DFT results

transition-state theory on ωB97M-V//r²SCAN+rVV10 gives the reaction GeH4 → GeH3* + H* (opening one of the surface's Si-O bonds) on dried amorphous SiO2, with strained, exposed Si and 1.4 free OH per nm² (1.45 nm² cell, gas at 10 Pa) (remark: r2SCAN+rVV10 missed its lab check on sticking probabilities; one patch of a glass that a learned potential made; the product can fall back, so it assumes a further step that takes 1 s; the slab has a lower form) a base-10 logarithm of the per-site net rate in s⁻¹ at 150 °C, assuming no competing reactions of -3.8, a base-10 logarithm of the per-site net rate in s⁻¹ at 250 °C, assuming no competing reactions of -3.0, a base-10 logarithm of the per-site net rate in s⁻¹ at 350 °C, assuming no competing reactions of -4.0 and a base-10 logarithm of the per-site net rate in s⁻¹ at 450 °C, assuming no competing reactions of -5.1. transition-state theory on HSE06-D3(BJ)//r²SCAN+rVV10 gives the reaction PH2(tBu) → PH(tBu)* + H* (PH2(tBu) = (tert-butyl)phosphine) on clean Si(100)-p(2×2) with buckled dimers (in-plane cell area 1.18 nm², pressure of the gas 10 Pa) (remark: r2SCAN+rVV10 missed its lab check on sticking probabilities; a by-product's leaving isn't counted; a lower path may exist; the product can fall back, so it assumes a further step that takes 1 s) a base-10 logarithm of the per-site net rate in s⁻¹ at 150 °C, assuming no competing reactions of 4.4, a base-10 logarithm of the per-site net rate in s⁻¹ at 250 °C, assuming no competing reactions of 4.0, a base-10 logarithm of the per-site net rate in s⁻¹ at 350 °C, assuming no competing reactions of 3.4 and a base-10 logarithm of the per-site net rate in s⁻¹ at 450 °C, assuming no competing reactions of 2.7. transition-state theory on ωB97M-V//r²SCAN+rVV10 predicts that the reaction NH2* + OctSH → C8H17S* + NH3 (OctSH = 1-octanethiol) on amorphous Si$_{3}$N$_{4}$ with surface densities of 4.3 NH$_{2}$ and 4.3 NH per nm² (in-plane cell area 2.33 nm², pressure of the gas 10 Pa) (remark: r2SCAN+rVV10 missed its lab check on sticking probabilities; its edge-sharing tetrahedra may be unusually reactive; one patch of a glass that a learned potential made; the slab has a lower form) has a base-10 logarithm of the per-site net rate in s⁻¹ at 150 °C, assuming no competing reactions of -5.6, a base-10 logarithm of the per-site net rate in s⁻¹ at 250 °C, assuming no competing reactions of -5.2, a base-10 logarithm of the per-site net rate in s⁻¹ at 350 °C, assuming no competing reactions of -4.9 and a base-10 logarithm of the per-site net rate in s⁻¹ at 450 °C, assuming no competing reactions of -4.7. transition-state theory on rev-vdW-DF2//r²SCAN+rVV10 gives the reaction Hf(NMe2)4 → C8H23HfN4* + H* (by C-H scission; Hf(NMe2)4 = tetrakis(dimethylamido)hafnium) at a full inhibitor layer of CF3COOH (bound by CF3COOH → C2OF3* + O* + ½ H2; 3.4 per nm²), less one molecule per cell, on W (110), bare (in-plane cell area 1.48 nm², pressure of the gas 10 Pa) (remark: not checked against measurements; a product has no bond to the surface, and might desorb; assumes that the H is carried off; the adsorbed precursor is ionized, so this holds only at about one per cell; with estimated vibrations) a base-10 logarithm of the per-site net rate in s⁻¹ at 150 °C, assuming no competing reactions of 4.1, a base-10 logarithm of the per-site net rate in s⁻¹ at 250 °C, assuming no competing reactions of 3.9 and a base-10 logarithm of the per-site net rate in s⁻¹ at 350 °C, assuming no competing reactions of 2.5. transition-state theory on HSE06-D3(BJ)//r²SCAN+rVV10 gives the reaction RuCpEt(CO)2 → C9H9O2Ru* + H* (by C-H scission; RuCpEt(CO)2 = dicarbonyl(cyclopentadienyl)(ethyl)ruthenium) on Cu$_{2}$O(100) with 5.6 bridging OH/nm² (model of native copper oxide) (in-plane cell area 1.43 nm², pressure of the gas 10 Pa) (remark: r2SCAN+rVV10 missed its lab check on sticking probabilities; a by-product's leaving isn't counted; the product can fall back, so it assumes a further step that takes 1 s; with estimated vibrations) a base-10 logarithm of the per-site net rate in s⁻¹ at 150 °C, assuming no competing reactions of -6.7, a base-10 logarithm of the per-site net rate in s⁻¹ at 250 °C, assuming no competing reactions of -5.9, a base-10 logarithm of the per-site net rate in s⁻¹ at 350 °C, assuming no competing reactions of -7.0 and a base-10 logarithm of the per-site net rate in s⁻¹ at 450 °C, assuming no competing reactions of -7.9. transition-state theory on optB88-vdW//r²SCAN+rVV10 gives the reaction Hf(NMe2)4 → C8H23HfN4* + H* (by C-H scission; Hf(NMe2)4 = tetrakis(dimethylamido)hafnium) at a full inhibitor layer of trimethoxy(propyl)silane (bound by Si(nPr)(OMe)3 → SiC5H13O2* + CH2O* + ½ H2; 2.0 per nm²), less one molecule per cell, on bare Mo(110) (1.54 nm² cell, gas at 10 Pa) (remark: not checked against measurements; assumes that the H is carried off; with estimated vibrations) a base-10 logarithm of the per-site net rate in s⁻¹ at 150 °C, assuming no competing reactions of 1.6, a base-10 logarithm of the per-site net rate in s⁻¹ at 250 °C, assuming no competing reactions of 0.1 and a base-10 logarithm of the per-site net rate in s⁻¹ at 350 °C, assuming no competing reactions of -0.9. transition-state theory on rev-vdW-DF2//r²SCAN+rVV10 predicts that the reaction [C11H19O2]* + HfCp(NMe2)3 → NMe2* + [C11H19O2]Hf(C5H5)(NMe2)2* (HfCp(NMe2)3 = (cyclopentadienyl)tris(dimethylamido)hafnium) at a full inhibitor layer of 2,2,6,6-tetramethyl-3,5-heptanedione (enol) (bound by Hthd → C11H19O2* + ½ H2; 1.3 per nm²) on Cu (111), bare (in-plane cell area 1.48 nm², pressure of the gas 10 Pa) (remark: not checked against measurements; a product has no bond to the surface, and might desorb; from a constrained structure, not a true saddle; the top may be a constrained point on the way into the layer; with estimated vibrations) has a base-10 logarithm of the per-site net rate in s⁻¹ at 150 °C, assuming no competing reactions of -12.7, a base-10 logarithm of the per-site net rate in s⁻¹ at 250 °C, assuming no competing reactions of -10.8 and a base-10 logarithm of the per-site net rate in s⁻¹ at 350 °C, assuming no competing reactions of -9.5. transition-state theory on rev-vdW-DF2//r²SCAN+rVV10 gives the reaction O-H* + MoO2Cl2 → O-MoO2Cl* + HCl at a full inhibitor layer of chlorotrimethylsilane (bound by SiMe3Cl + H* → SiC3H9* + HCl; 2.7 per nm²), less one molecule per cell, on amorphous Al$_{2}$O$_{3}$ surface with an OH density of 7.2 nm⁻² (in-plane cell area 1.11 nm², pressure of the gas 10 Pa) (remark: not checked against measurements; one patch of a glass that a learned potential made; the slab has a lower form; with estimated vibrations) a base-10 logarithm of the per-site net rate in s⁻¹ at 250 °C, assuming no competing reactions of -1.7, a base-10 logarithm of the per-site net rate in s⁻¹ at 400 °C, assuming no competing reactions of -1.5 and a base-10 logarithm of the per-site net rate in s⁻¹ at 550 °C, assuming no competing reactions of -1.3. transition-state theory on rev-vdW-DF2//r²SCAN+rVV10 predicts that the reaction Mo(PhEt)2 → C16H19Mo* + H* (by C-H scission, on the surface's metal atoms; Mo(PhEt)2 = bis(ethylbenzene)molybdenum) at a full inhibitor layer of butanal (bound by butanal → C4H7O* + ½ H2; 5.6 per nm²), less one molecule per cell, on bare TiN(100) surface (in-plane cell area 1.78 nm², pressure of the gas 10 Pa) (remark: not checked against measurements; from a constrained structure, not a true saddle; the final products' energy is unknown; with estimated vibrations) has a base-10 logarithm of the per-site net rate in s⁻¹ at 150 °C, assuming no competing reactions of -22.8, a base-10 logarithm of the per-site net rate in s⁻¹ at 250 °C, assuming no competing reactions of -18.8 and a base-10 logarithm of the per-site net rate in s⁻¹ at 350 °C, assuming no competing reactions of -16.0. transition-state theory on HSE06-D3(BJ)//r²SCAN+rVV10 gives the reaction O-H* + HfCl4 → O-HfCl3* + HCl at a full inhibitor layer of (dimethylamino)trimethylsilane (bound by SiMe3(NMe2) + H* → SiC3H9* + C2H7N; 2.5 per nm²), less one molecule per cell, on amorphous HfO2 with 6.7 OH per nm² (1.19 nm² cell, gas at 10 Pa) (remark: not checked against measurements; from a constrained structure, not a true saddle; one patch of a glass that a learned potential made; other bonds change too; the products lie above the transition state; with estimated vibrations) a base-10 logarithm of the per-site net rate in s⁻¹ at 150 °C, assuming no competing reactions of -4.9, a base-10 logarithm of the per-site net rate in s⁻¹ at 250 °C, assuming no competing reactions of -1.4 and a base-10 logarithm of the per-site net rate in s⁻¹ at 350 °C, assuming no competing reactions of 0.9. transition-state theory on rev-vdW-DF2//r²SCAN+rVV10 gives the reaction [C6H17N2Si]* + Ti(NMe2)4 → NMe2* + [C6H17N2Si]Ti(NMe2)3* (Ti(NMe2)4 = tetrakis(dimethylamido)titanium) at a full inhibitor layer of bis(dimethylamino)dimethylsilane (bound by SiMe2(NMe2)2 → SiC6H17N2* + ½ H2; 1.9 per nm²) on Ru (0001), bare (in-plane cell area 1.57 nm², pressure of the gas 10 Pa) (remark: not checked against measurements; from a constrained structure, not a true saddle; the final products' energy is unknown; with estimated vibrations) a base-10 logarithm of the per-site net rate in s⁻¹ at 150 °C, assuming no competing reactions of -37.4, a base-10 logarithm of the per-site net rate in s⁻¹ at 250 °C, assuming no competing reactions of -31.6 and a base-10 logarithm of the per-site net rate in s⁻¹ at 350 °C, assuming no competing reactions of -27.6. transition-state theory on optB88-vdW//r²SCAN+rVV10 gives the reaction O-H* + Ru(tmm)(CO)3 → O-Ru(CO)3(tmm·H)* (Ru(tmm)(CO)3 = tricarbonyl(trimethylenemethane)ruthenium) at a full inhibitor layer of trimethoxy(propyl)silane (bound by Si(nPr)(OMe)3 + H* → SiC5H13O2* + CH4O; 2.3 per nm²), less one molecule per cell, on hydroxylated m-ZrO$_{2}$($\bar{1}$11) slab carrying 4.5 bridging OH per nm² (in-plane cell area 1.33 nm², pressure of the gas 10 Pa) (remark: not checked against measurements; from a constrained structure, not a true saddle; the product can fall back, so it assumes a further step that takes 1 s; the true top may be higher; with estimated vibrations) a base-10 logarithm of the per-site net rate in s⁻¹ at 150 °C, assuming no competing reactions of -8.6, a base-10 logarithm of the per-site net rate in s⁻¹ at 250 °C, assuming no competing reactions of -8.4 and a base-10 logarithm of the per-site net rate in s⁻¹ at 350 °C, assuming no competing reactions of -9.1. transition-state theory on r²SCAN+rVV10 predicts that the reaction OH* + BuSH → SBu* + H2O (BuSH = butanethiol) on amorphous TiO$_{2}$ surface with an OH density of 4.1 nm⁻² (in-plane cell area 1.46 nm², pressure of the gas 10 Pa) (remark: this method missed its lab check on sticking probabilities; one patch of a glass that a learned potential made) has a base-10 logarithm of the per-site net rate in s⁻¹ at 150 °C, assuming no competing reactions of 2.1, a base-10 logarithm of the per-site net rate in s⁻¹ at 250 °C, assuming no competing reactions of 2.1, a base-10 logarithm of the per-site net rate in s⁻¹ at 350 °C, assuming no competing reactions of 2.1 and a base-10 logarithm of the per-site net rate in s⁻¹ at 450 °C, assuming no competing reactions of 2.1. transition-state theory on optB88-vdW//r²SCAN+rVV10 predicts that the reaction butanal → C4H7O* + H* (as an enolate) on amorphous WO$_{3}$ surface bearing 4.1 OH groups per square nanometer, a model of the native oxide on W metal (in-plane cell area 1.46 nm², pressure of the gas 10 Pa) (remark: r2SCAN+rVV10 missed its lab check on sticking probabilities; a lower path may exist; one patch of a glass that a learned potential made; the product can fall back, so it assumes a further step that takes 1 s; with estimated vibrations) has a base-10 logarithm of the per-site net rate in s⁻¹ at 150 °C, assuming no competing reactions of -12.4, a base-10 logarithm of the per-site net rate in s⁻¹ at 250 °C, assuming no competing reactions of -12.7, a base-10 logarithm of the per-site net rate in s⁻¹ at 350 °C, assuming no competing reactions of -13.0 and a base-10 logarithm of the per-site net rate in s⁻¹ at 450 °C, assuming no competing reactions of -13.3.